First-principles data

POFCl2 (P21/c), at 8 GPa by HSE06+D3(BJ) → theoretical electronic band gap 7.3 eV
ZnGa2SeSTe2 (P1), biaxially strained by -2% in the (100) plane by DD-PBE0 → theoretical electronic band gap 2.1 eV
RbAsSe3 (Immm) by HSE06 → theoretical electronic band gap 1.4 eV
beta-BaZrF6 by GW (G₀W₀@HSE06) → theoretical electronic band gap 11.2 eV
zinc hafnium oxide ZnHfO3 (R3c) by HISS → theoretical electronic band gap 6.4 eV
CeFeGe3 (I4mm), +1% uniaxial strain along [001] by r²SCAN → theoretical electronic band gap 0.0 eV [experimental value: unstrained CeFeGe3 (BaNiSn3 type, I4mm): band gap 0 eV (a metal, no gap)]
scandium copper oxide Sc3CuO6 (P-1), biaxially strained by +3% in the (010) plane by DD-r²SCANH → theoretical electronic band gap 2.1 eV
Zr-Nb-Ir compound Zr3Nb3Ir2 (R32), in the unit cell of Ti3Nb3Ir2 by HSE06 → theoretical electronic band gap 0.0 eV
3C-SiC (F-43m), +0.75% shear strain between [110] and [001] by LDA → theoretical electronic band gap 1.3 eV [experimental value: unstrained SiC (beta, F-43m): band gap 2.4 eV]
manganese oxide MnO (Cmc21) by HSE06 (remark: doubtful: it relaxed to a cell whose proportions differ from the given one's by over 8%) → theoretical electronic band gap 2.0 eV [experimental value: MnO (Fm-3m): band gap 3.7 eV]
WGe5C6 (C222), in the unit cell of WSi5C6 by BLYP → theoretical electronic band gap 0.0 eV
Mg-Pt-Ag compound MgPt6Ag (Fm-3m) by SG4 → theoretical electronic band gap 0.0 eV
alpha-TiBr3 by HSE06+D3(BJ) → theoretical electronic band gap 2.3 eV
ordered Ga0.75Al0.25P0.25As0.75 (P3m1) by mBEEF → theoretical electronic band gap 1.3 eV
N2S3O2 (C2/c), external pressure of 6 GPa by r²SCAN+D3(BJ)-ATM → theoretical electronic band gap 1.2 eV
Zr-Nb-Re compound ZrNbRe2 (P4/mmm), [100], [001] shear strain component = +2.25% by HSEsol → theoretical electronic band gap 0.0 eV